## Hf4RhCu (#123)
DFT (PBEsol) results
intrinsic resistivity at 300 K: 24.3 μΩ cm

## Ti4Pt (#166)
DFT (PBEsol) results
intrinsic resistivity at 300 K: 57.6 μΩ cm